DFT results

According to HSE06+rVV10 on r²SCAN+rVV10 geometries, Au/1H-MoSe2 monolayer with one upper-face Se monovacancy (one Au atom, no substrate) (at the site where it settles coming from above, 80 atoms per repeat unit of the sheet) has a highest occupied level relative to vacuum on the atom side of -5.06 eV and a lowest unoccupied eigenvalue aligned to the electrostatic vacuum potential on the atom's side of -4.27 eV.
At the HSE06+rVV10 on r²SCAN+rVV10 geometries level, one Y atom on free-standing monolayer h-BN with a four-atom hole (one N and its three neighbours) whose 6 rim atoms each carry one H (where it lands, in a periodic sheet of 74 atoms) shows a highest occupied level relative to vacuum on the atom side of -3.48 eV and a lowest unoccupied eigenvalue aligned to the electrostatic vacuum potential on the atom's side of -1.86 eV.